Computed values

ωB97M-V//r2SCAN+rVV10 run on atomic Br adsorbed on a-Al₂O₃ with 7.2 OH nm⁻², coverage 0.90 per nm² (remark: not checked against measurements; one small patch, and a learned potential made the glass; the surface is metastable, as it has a lower form) finished: energy of adsorption, negative when adsorption is favorable = -0.69 eV, adsorption energy with respect to 1/2 Br₂(g) = 0.33 eV
RPBE-D3//r2SCAN+rVV10 run on H₂S adsorbate on OCH₃-modified α-cristobalite SiO₂(101) (OCH₃: 4.9 nm⁻²), coverage 0.61 per nm², intact (remark: not checked against measurements; distant slab atoms move, so it may depend on the cell's size) finished: energy of adsorption, negative when adsorption is favorable = -0.28 eV
HSE06-D3//r2SCAN+rVV10 run on MoO₂Cl₂ on clean monoclinic HfO₂(-111), coverage 0.76 per nm², intact (remark: not checked against measurements) finished: energy of adsorption, negative when adsorption is favorable = -3.12 eV
rev-vdW-DF2//r2SCAN+rVV10 run on (2,4-dimethylpentadienyl)(ethylcyclopentadienyl)ruthenium adsorbed on β-Si3N4(0001) with 6.0 NH2 and 6.0 NH per nm², coverage 0.67 per nm², intact (remark: not checked against measurements) finished: energy of adsorption, negative when adsorption is favorable = -0.62 eV
rev-vdW-DF2 run on Si₂H₆ on Ir(111) with 7.8 preadsorbed F atoms per nm², 1.03 nm² cell (remark: this method missed its lab check on clean surfaces; an adsorbed state may be short-lived; only a state on top of the layer, and a chemisorbed one may have been missed; it may split as it lands) finished: Ead (negative = bound) = -0.27 eV
rev-vdW-DF2//r2SCAN+rVV10 run on CH₃F on Si(100)(2×1) with a single OH and a single H on each dimer, the OH groups aligned on one side of the row, coverage 0.85 per nm², intact (remark: not checked against measurements) finished: energy of adsorption, negative when adsorption is favorable = -0.31 eV
rev-vdW-DF2 run on adsorbed SOCl₂ on the NH-terminated TiN(111) surface, with NH groups occupying all of the next N positions, coverage 1.08 per nm², intact (remark: not checked against measurements; an idealized termination; at best metastable, as a reacted form is lower in r2SCAN+rVV10; a bond of the surface opens) finished: energy of adsorption, negative when adsorption is favorable = -1.49 eV
r2SCAN+rVV10 run on hexafluorobutadiene adsorbed on bare Ru(0001), coverage 0.99 per nm², intact (remark: this method missed its lab check) finished: energy of adsorption, negative when adsorption is favorable = -3.10 eV
RPBE//rev-vdW-DF2 run on SiH₃N(CH₃)₂ on the (321) surface of molybdenum (remark: the same calculation in rev-vdW-DF2 missed its lab check; some starts fell apart, so it may be short-lived) finished: Ead (negative = bound) = -1.71 eV, formation energy (gas-phase reference states: CH₄, NH₃, SiH₄, H₂) = 0.42 eV
rev-vdW-DF2 run on atomic I adsorbed on Al-terminated θ-CuAl2(001) precovered with 8.2 Cl per nm², 1.46 nm² cell (remark: this method missed its lab check on clean surfaces; the surface itself rearranges; the layer rearranges into a higher form than its reference, and a lower one may exist) finished: Ead (negative = bound) = -2.16 eV, ΔE_ads relative to the clean surface (positive = weaker adsorption) = 0.68 eV